Calculated properties

## Cs2LiBiCl6 (Fm-3m)
vdW-DF3-opt2 results
calculated widest gap near the Fermi level: 3.573 eV
calculated gap between filled and empty levels: 3.573 eV

## CaYAgAl (F4̄3m, cubic), (110) surface, d_slab = 10.2 Å
DFT (r2SCAN) results
mean distance to the nearest neighbour: 3.001 Å
distance between the film's outermost nuclei: 8.417 Å
shortest distance between two atoms: 2.927 Å

## ZnCN2 (I-42d), Ga substituting for Zn, 1 in 12
r2SCAN+D4 results
substitution energy: 1.74 eV

## Sr₂MnTeO₆ (I4/m, tetragonal), (100) surface, d_slab = 5.6 Å
hybrid DFT (HSE06) results
remark: not the ground state
magnetic moment: 0.30 μB per atom

## ordered Hf₀.₅Ti₀.₅As₀.₅P₀.₅ (P6₃mc, hexagonal), neutral vacant arsenic site, supercell size: 32 atoms
DFT (r2SCAN) results
mean outward shift of the defect site's first shell of neighbours: 0.074 Å
largest shift of a host atom: 0.141 Å

## NbVN₂ (P6̄m2, hexagonal), substitutional tin on the niobium site (site 2 of 2), 1 out of 12
SevenNet-0 (machine-learned potential) results
substitution energy: 3.29 eV

## SrWO₄ (strontium tungstate), (010) thin film, film thickness ~12 Å, plane indexed on the ordered lattice
DFT (LDA) results
electron affinity: 3.38 eV

## Ga₃BP₄ (Amm2, orthorhombic)
PBEsol+D3 results
remark: doubtful: it includes the strain energy of another functional's geometry
formation energy: -0.14 eV per atom

## ordered In₀.₅Al₀.₅As₀.₅Sb₀.₅ (R3m, rhombohedral), substitutional tellurium on the antimony site (next to 1 Al and 3 In), 1 out of 8
hybrid DFT (HSE06) results
calculated widest gap near the Fermi level: 0.659 eV
calculated gap between filled and empty levels: 0.000 eV

## IrZnIn2 (P63/mmc)
DFT-PBEsol results
density of states within about 0.2 eV of the Fermi level: 0.224 states/eV per atom
shear modulus (Hill average): 43.63 GPa
Young's modulus (Hill average): 117.6 GPa
elastic constant C11: 195.6 GPa
elastic constant C12: 130.4 GPa
elastic constant C13: 70.49 GPa

## Sc₂RuGeSi (C2/m, monoclinic)
PET-OMat-S (machine-learned potential) results
volume: 17.7 Å³ per atom

## V₆WSi (Pm3̄, cubic), substitutional hafnium on the vanadium site, 1 out of 24
DFT (r2SCAN) results
lattice constant a: 4.789 Å
mean distance from the doped site to its 14 nearest neighbours: 2.835 Å
change in volume per atom: 1.934 %